Compound  Symmetry  Case  Theory  Remark  Result
Fe2NiGa  I4/mmm  (100) surface, 3.5 Å thick layer  PET-OMat-S (machine-learned potential)  -  surface formation energy 1.94 J m⁻²
La3CrAlS7  P63  As substituting for S (site 1 of 3), 1 in 14  hybrid DFT (HSE06)  doubtful: the run may have ended in a false, metastable or unconverged electronic or spin state  computed energy gap between occupied and unoccupied states 0.000 eV
AuAsO3  C2/m  neutral antisite Au on the As sublattice, pure-element reservoirs, 30-atom supercell  hybrid DFT (HSE06)  doubtful: it includes the strain energy of another functional's geometry  formation energy E_f 5.71 eV
orthorhombic CsO4I  Pnma  (001) surface, 14.4 Å thick layer  WC  -  electron affinity (EA) 3.78 eV
TaNbWSi6  Fmm2  -  BEEF-vdW  -  mean density of states in a window of roughly ±0.2 eV centred on E_F 0.261 states/eV per atom
RbBr2Cl  Cm  (010) surface, 10.2 Å thick layer  DFT-LDA  -  VBM depth below vacuum 6.47 eV
AgCu4  C2/m  Mn incorporated on the Cu sublattice, 1 out of 24  DFT (r2SCAN)  -  a-axis lattice constant 8.261 Å; b-axis length 3.717 Å; cell parameter along the c axis 5.867 Å; average distance from the dopant site to its 12 nearest neighbors 2.649 Å; relative variation of the volume per atom 1.014 %
WReS4  P-1  -  DFT (r2SCAN)  doubtful: it includes the strain energy of another functional's geometry  E_form -0.70 eV/atom
Fe6Co2N  I4/mmm  (101) surface, 12.3 Å thick layer  DFT (PBEsol)  -  mean density of states in a window of roughly ±0.2 eV centred on E_F 0.977 states/eV per atom; spin polarisation near the Fermi level -42.57 %; largest local magnetic moment (spin contribution) 2.363 μB
BaCu2O3  P2/m  -  DFT (r2SCAN)  -  a-axis lattice constant 3.987 Å; b-axis length 3.889 Å; cell parameter along the c axis 6.116 Å; theoretical density 5.786 g cm⁻³; mean distance to the closest neighbouring atom 2.031 Å; average distance d_avg from Ba to the 8 nearest atoms 2.791 Å
Zn3Sn2SiO9  C2  -  hybrid DFT (HSE06)  -  theoretical density 4.309 g cm⁻³; mean distance to the closest neighbouring atom 1.836 Å; a-axis lattice constant 8.452 Å; b-axis length 8.760 Å; cell parameter along the c axis 6.510 Å; conventional unit-cell parameter β 104.4 degrees
K2CuCoH6  -  (11-20) slab, thickness: approx. 11 Å, indexing: ordered cell, substitution: Cl for outermost H  DFT (PBEsol)  -  separation of the outermost nuclei along the surface normal 11.82 Å; substituent–host nearest-neighbor distance in the film 2.301 Å
iridium (Ir)  P6_3/mmc  (0001) surface, 15.5 Å thick layer  DFT (r2SCAN)  -  mean distance to the closest neighbouring atom 2.697 Å; slab thickness d between the centres of the outermost atoms 13.22 Å; minimum interatomic distance 2.686 Å
EuAgSeF  -  (101) film, about 11 Å thick  hybrid DFT (HSE06)  -  VBM depth below vacuum 4.77 eV
NiAs-type SnCu  -  Al incorporated on the Sn sublattice, 1 out of 16  r²SCAN+SOC  -  mean density of states in a window of roughly ±0.4 eV centred on E_F 0.277 states/eV per atom
Na5Co2S4Br  I4mm  neutral Co interstitial, supercell size: 36 atoms  DFT (PBEsol)  doubtful  max. displacement of host atoms 1.089 Å